Formula; Symmetry; System; Functional; Remark; Result
Mg2Cd3S5; I-4m2; on the lattice of Mg2Cd3Se5; optB86b-vdW; -; calculated smallest direct gap 1.368 eV
C18H12F4; P-1; -; r2SCAN+D3(BJ); doubtful; mean electron effective mass 1.51 electron masses
Ca3ZnTaNbO9; P3m1; -; r²SCAN; -; calculated band gap 3.54 eV
ordered Mg0.5Zn0.5Se; I-42d, No. 122; -; MACE-MPA-0 (machine-learned potential); -; "elastic constant C44 30.58 GPa; Poisson's ratio (Hill average) 0.320; longitudinal speed of sound in a polycrystal 4.390 km/s; transverse speed of sound in a polycrystal 2.261 km/s; elastic Debye temperature 256.3 K"